DFT results

When Sr on Hf's site in HfO2 (Pca21) (net spin 1 μB at charge -1 and 0 μB at charge -2) is calculated with r²SCAN (remark: one charge is never the lowest (negative U)), the ΔQ (-1/-2) is 3.10 amu^½ Å and the largest single-atom relaxation between charge states -1 and -2 is 0.22 Å.
When the C self-interstitial adjacent to a substitutional S impurity at the C site in 4H-SiC (P6$_{3}$mc, #186) (C_h site, net magnetic moment 1 μB at q = +1 and 0 μB at q = 0, not the lowest-energy form but a metastable one at q = +1) is calculated with DD-r2SCAN (remark: it has rearranged away from the named sites), the ΔQ (+1/0) is 4.43 amu^½ Å and the largest single-atom relaxation between charge states +1 and 0 is 0.65 Å.
We ran HISS on a substitutional Cl impurity at the N site in AlN (spin magnetic moments of 0 and 1 μB in charge states 0 and -1, respectively) and found that its ΔQ (0/-1) is 1.49 amu^½ Å and its largest single-atom relaxation between charge states 0 and -1 is 0.16 Å.